Within r²SCAN on HSE06 geometries, the complex formed by Ti at the Hf position and Al at the Hf position in o-hafnium oxide (Pca2$_{1}$, No. 29) (charge 0, spin 1/2, about C1 symmetry, nucleus: O with 1 Ti at 1.84 Å and 2 Hf at 2.23 to 2.37 Å, 2.76 Å from the atom with the most spin) (remark: a lower, rearranged state exists; the electron may be partly the host's own) is found to have a quadrupole coupling eQVzz/h of ¹⁷O of 1.85 MHz and a net spin on the atom (in its Voronoi cell) of 0.040 electrons.

ruthenium (Fm$\bar{3}$m, No. 225) (in compression along [110], other stresses relaxed) was studied in DFT (r2SCAN) (remark: not checked against measurements; in r2SCAN an instability sets in before the peak), where its ideal compressive strength (first peak of the true stress) equals 114.5 GPa, its engineering compressive strain at the peak stress equals 14.7 % and its ratio of the ideal strength to the Young's modulus equals 0.225.

A loss peak (mostly the bend of OH bonded to Hf and Si) in the infrared difference spectrum (after less before, reacting groups only, field normal to the surface, 20 cm-1 line width) of the step O-HfCl3* + tBuOH → O-HfCl2(OtBu)* + HCl (earlier: HfCl4 binds at O-H and loses Cl as HCl) on OH-terminated α-cristobalite SiO$_{2}$(101) with 4.9 single Si-OH groups per nm² (1.6 nm² cell) was studied in r²SCAN+rVV10 (remark: such values missed their lab check in r2SCAN+rVV10; the product may have lower forms), where its harmonic wavenumber equals 1131 cm-1.

A C atom (bonded to 4 Si at 1.86 to 1.90 Å; 3.2 Å from the defect's centre; 6.8 Å into the 4H-SiC from the other interface) at Si on C's site (charge 0; 6.8 Å into the 4H-SiC from the interface) in a stack of SiO2 on 4H-SiC(11-20) was studied in PBEsol ΔSCF on HSE06 geometries (remark: atoms' shifts narrowly missed their lab check; one small model of the interface), where its core-level C 1s binding-energy shift (relative to the mean line inside the 4H-SiC without the defect) equals -0.01 eV, its initial-state part of the C 1s shift (relative to the mean line inside the 4H-SiC without the defect) equals 0.05 eV and its final-state (screening) part of the C 1s shift (relative to the mean line inside the 4H-SiC without the defect) equals -0.06 eV.

The reaction As-Se + HCl → As-Cl + H-Se of one molecule with one As-Se bond in vitreous As$_{2}$Se$_{3}$ (at one 2.41 Å bond picked as typical, with the attacked As bonded to 3 Se, and the leaving Se to 2 As at an angle of 93° to the bond) was studied in r²SCAN+rVV10 (remark: this method missed its lab check on reaction energies; a learned potential made the glass), where its free energy of reaction (each gas at 1 bar, 25 °C) equals 0.85 eV, its free energy of reaction (each gas at 1 bar, 400 °C) equals 1.36 eV and its free energy of reaction (each gas at 1 bar, 900 °C) equals 2.01 eV.

Within HISS, an N vacancy near the Si$_{3}$N$_{4}$/polar-GaN interfaces (5.1 Å into the amorphous Si3N4 from interface 1, the Ga face, (0001), of GaN against Si3N4) (remark: one site in one model; a metastable level in HSE06; includes a wider rearrangement of the stack; the carrier is trapped on other atoms nearby; its rebonding leaves an atom further out short of a bond; the same calculation in HSE06 missed its lab check) is found to have a transition level above valence band of GaN (+3/+2) of 1.38 eV.

the reaction Ir(cod)(Cp)* → Ir(cyclo[CCHCHCHCH])(cod)* + H* on Ir(111) precovered with 7.4 O per nm² (1.61 nm² cell, cod: 1,5-cyclooctadiene) was studied in harmonic transition-state theory on RPBE//rev-vdW-DF2 (remark: the barrier may be too high, as the path starts above the reactants' lowest state; may be too fast, as any rise to the separated fragments isn't counted; the reactant is unbound in this method, so this means little), where its log10 of the forward rate constant in s⁻¹ (200 °C) equals 1.8, its log10 of the forward rate constant in s⁻¹ (300 °C) equals 3.8 and its log10 of the forward rate constant in s⁻¹ (400 °C) equals 5.2.

Within rev-vdW-DF2, Rh(CH2CHCH2)3 adsorbed on Rh(211) precovered with 7.9 O per nm² (1.78 nm² cell) (remark: this method missed its lab check on clean surfaces; an adsorbed state may be short-lived; it may split as it lands; it binds differently on the clean surface) is found to have a change in adsorption energy from the clean surface (positive if weaker) of 2.36 eV.

The nearest metal to an H on metal at an O vacancy holding two H (charge +2) in amorphous indium zinc oxide with an atomic In:Zn ratio of 1:5 was studied in r²SCAN ΔSCF (remark: not checked against measurements; a learned potential made the glass; without the cell's charged background, about 0.2 eV higher per unit of positive charge; some sites include a lasting rearrangement of the glass), where its core-level Zn 2p binding-energy shift (relative to its element's mean in the defect-free film, mean over 5 sites where that is Zn) equals 0.25 eV, its core-level Zn 2p binding-energy shift (relative to its element's mean in the defect-free film, lowest of 5 sites where that is Zn) equals 0.12 eV and its core-level Zn 2p binding-energy shift (relative to its element's mean in the defect-free film, highest of 5 sites where that is Zn) equals 0.36 eV.

MoOCl$_{4}$(a) → MoCl$_{4}$(a) + O(a) on the Mo(321) surface with a preadsorbed boron density of 16.2 atoms/nm² (1.11 nm² cell) was studied in optB88-vdW//rev-vdW-DF2 (remark: the same calculation in rev-vdW-DF2 missed its lab check on clean surfaces' barriers; the search may have missed a lower arrangement of the layer; the barrier may be far too high, as the top wasn't joined to the reactant; no saddle, as the path falls straight to the products), where its energy of the proposed path's top relative to the gas-phase reactant equals -3.27 eV.

An O atom (bonded to 2 Ga; 3.71 Å from the defect) at an O vacancy holding one H (charge +1; as H on metal; the missing O was bonded to 3 Ga; nearest metals Ga at 1.7 Å, Ga at 2.1 Å, Ga at 2.3 Å, Ga at 3.3 Å and Ga at 3.3 Å) in amorphous-phase Ga$_{2}$O$_{3}$ was studied in DFT (r2SCAN) (remark: such values missed their lab check; a learned potential made the glass), where its quadrupole coupling C_Q of ¹⁷O equals 5.93 MHz and its field-gradient asymmetry η equals 0.73.

Interstitial Fe in diamond-cubic Ge (Fd-3m) (at the measured lattice, charge +1, spin 3/2, about C3v symmetry, nucleus: Ge with 4 Ge at 2.43 to 2.44 Å, 4.99 Å from the atom with the most spin) was studied in r²SCAN on HSE06 geometries, where its net spin on the atom (in its Voronoi cell) equals 0.022 electrons.

The complex formed by Mg at the Si position and Ga at the Si position in 4H-silicon carbide (4H polytype, charge -1, spin 1, on the hexagonal site of Si and the quasi-cubic site of Si, about C1 symmetry, nucleus: C with 3 Si at 1.82 to 1.84 Å and 1 Mg at 2.10 Å, 3.33 Å from the atom with the most spin) was studied in hybrid DFT (HSE06) (remark: the ground state is unsure), where its isotropic ¹³C hyperfine coupling a equals 8.28 MHz, its axial ¹³C hyperfine coupling b (A∥ = a + 2b) equals 4.29 MHz, its net spin on the atom (in its Voronoi cell) equals 0.091 electrons, its net s spin on the atom (in its PAW sphere) equals 0.004 electrons and its net p spin on the atom (in its PAW sphere) equals 0.051 electrons.

The complex formed by H in an interstitial position and N at the O position in theta-alumina (charge 0, at a 3-fold site of O, Cs symmetry, local vibrational mode: the highest of 2, mainly a stretch of N-H) was studied in DFT (r2SCAN), where its share of the mode's kinetic energy (on the defect's H) equals 0.94 and its share of the mode's kinetic energy (on the defect's N) equals 0.06.

Within rev-vdW-DF2, the band of the torsion of OH bonded to Si (the higher in wavenumber of 2 such; one mode per cell) at the reacting site after the step O-H* + MoO2Cl2 → O-MoO2Cl* + HCl on Si(111), with one OH on each top Si atom (1.2 nm² cell) (remark: not checked against measurements; an idealized termination; the product may have lower forms) is found to have an infrared intensity (per cell, field normal to the surface) of 0.0 km/mol.

Within LAK on r²SCAN geometries, an In atom (bonded to 6 O; 2.05 Å from the defect) at an O vacancy (charge +2; the missing O was bonded to 3 In; nearest metals In at 2.1 Å, In at 2.2 Å, In at 2.4 Å, In at 2.8 Å and In at 3.3 Å) in amorphous-phase In$_{2}$O$_{3}$ (remark: such values missed their lab check, which had only other elements; a learned potential made the glass) is found to have a quadrupole coupling C_Q of ¹¹⁵In of -168 MHz.